With r2SCAN, we obtain for tetragonal Ca$_2$LiPSe (No. 123) a lowest Γ-point phonon frequency excluding acoustic modes (imaginary reported as negative) of -84.24 cm⁻¹, an average high-frequency dielectric constant of 5.996 and an isotropically averaged refractive index n(λ → ∞) of 2.449.
With MACE-MPA-0 (machine-learned potential), we obtain for rhombohedral TaScMg$_2$O$_6$ (No. 146) a lowest Γ-point phonon frequency excluding acoustic modes (imaginary reported as negative) of 185.2 cm⁻¹.